Computed values

| compound | system | method | remark | ⁹¹Zr principal hyperfine coupling constant of smallest magnitude [MHz] | intermediate-magnitude principal value of the ⁹¹Zr hyperfine tensor [MHz] | largest-magnitude principal value of the ⁹¹Zr hyperfine tensor [MHz] |
|---|---|---|---|---|---|---|
| monoclinic ZrO2 | complex of a H interstitial and an O monovacancy (H_i–V_O), charge -2, spin 1/2, on the O site with 4 Zr at a mean 2.21 Å, about C1 symmetry, nucleus: Zr with 6 O at 2.11 to 2.29 Å, with the most spin | HSE06 | hardly checked against measurements for such a metal; much of the isotropic part may be the PAW potential's error; the isotropic part is numerically unsure by about 3 MHz; the orbital term is left out, and may be large; the isotropic part lacks core polarization | 17.7 | 26.2 | 45.0 |